| Compound | Space group | Functional | Result |
|---|---|---|---|
| CaIF | P4/nmm | r2SCAN | electronic permittivity by r2SCAN 3.40 |
| defect complex in MgO created by introducing 1 C, 1 O and 3 H and removing 1 Mg (charge state +1, configuration 78941d) | - | r2SCAN | energy from the start -0.61 eV |